Calculated properties

Within DFT-r2SCAN, rhombohedral LaOF (remark: without LO-TO splitting) is found to have a top optical phonon of 451 cm-1.